Compound  Space group  Method  Remark  Formation energy [eV per atom]
Ba2SbTaO6  P4/mmm  SCAN  doubtful: it includes the strain energy of another functional's geometry  -2.7
In6Se  R-3m  DFT (LDA)  doubtful: it includes the strain energy of another functional's geometry  0.1
SnGeO2  Cm  DFT (LDA)  doubtful: it includes the strain energy of another functional's geometry  -1.3
KLaTi2O6  P4/mmm  vdW-DF  doubtful: it includes the strain energy of another functional's geometry  -3.3